Compound & Space group & Case & Theory & Remark & Mean electron mass [m_e] \\
\hline
Bi2As4SeTe8 & Cm & in the Bi2Sb4SeTe8 lattice & r2SCAN+D3(BJ) & doubtful & 0.14 \\